Calculated properties

According to DFT (PBEsol), Ge2SnTe4 in C2/m (under biaxial strain of -1.6% in the (001) plane) has a density of states within about 0.2 eV of the Fermi level of 0.366 states/eV per atom, an energy relative to the unstrained cell of 3.410 meV/atom and a mean in-plane stress, positive in tension of -1.128 GPa.
At the OFR2 level, Sn4AgAuPd2 in P-3m1 (+1.5% axial strain along [0001] at fixed cross-section) shows a density of states within about 0.2 eV of the Fermi level of 0.364 states/eV per atom and a uniaxial stress, positive in tension of 2.148 GPa.
According to DFT-LDA, SnAu2Ag5Sb in Imm2 has a density of states within about 0.2 eV of the Fermi level of 0.270 states/eV per atom.
At the DFT (PBEsol) level, Ni2PdPt2Co3 in Pmmm (+2.4% axial strain along [001] at fixed cross-section) shows a density of states within about 0.2 eV of the Fermi level of 1.222 states/eV per atom, a spin polarisation near the Fermi level of -68.89 %, a largest spin moment on one atom of 1.864 μB, an energy relative to the unstrained cell of 7.010 meV/atom and a uniaxial stress, positive in tension of 7.556 GPa.
At the vdW-DF3-opt1 level, Y2Cr2B3 in C2/m (on the lattice of Y2Cr2C3) shows a density of states within about 0.2 eV of the Fermi level of 0.716 states/eV per atom.
According to optPBE-vdW, CoMnSb3 in Cmmm has a density of states within about 0.2 eV of the Fermi level of 0.652 states/eV per atom, a spin polarisation near the Fermi level of -34.64 % and a largest spin moment on one atom of 3.341 μB.
At the PBEsol+SOC level, Al4AgCo3 in P3m1 (constrained to the Co3CuAl4 lattice) shows a density of states within about 0.2 eV of the Fermi level of 0.830 states/eV per atom, a largest spin moment on one atom of 1.316 μB and a largest orbital moment on one atom, in size of 0.072 μB.
According to HISS, ordered Sr0.25Ba0.75Au in P3m1 has a density of states within about 0.2 eV of the Fermi level of 0.466 states/eV per atom.
At the revTPSS level, B4P3Bi in Amm2 shows a density of states within about 0.2 eV of the Fermi level of 0.039 states/eV per atom.
According to GAM, InScY2Sb4 in I-4m2 has a density of states within about 0.2 eV of the Fermi level of 0.411 states/eV per atom.
According to BEEF-vdW, Ni6Pd2Mn in C2/m has a density of states within about 0.2 eV of the Fermi level of 1.209 states/eV per atom, a spin polarisation near the Fermi level of -62.67 % and a largest spin moment on one atom of 3.443 μB.
According to HSE06 hybrid DFT, Ir2Ti2Y in I4/mmm has a density of states within about 0.2 eV of the Fermi level of 0.789 states/eV per atom.